DFT results

According to ωB97M-V/SMD//B3LYP-D4 with no outer waters, [Co(CH2N5)(CH3N5)(OH)(H2O)3]⁺ in aqueous solution (octahedral, singlet, ligand bound by 2 ring N, protonated at ring N; ligand, in any protonation state: 5-aminotetrazolate) has a lowest Wiberg bond order from Co to the ligand's ring N of 0.43, a highest Wiberg bond order from Co to the ligand's ring N of 0.47, a bond order between cobalt and coordinated OH⁻ from Wiberg analysis of 0.56, a minimum Co–water Wiberg bond order of 0.26 and a maximum Co–OH₂ Wiberg bond index of 0.28.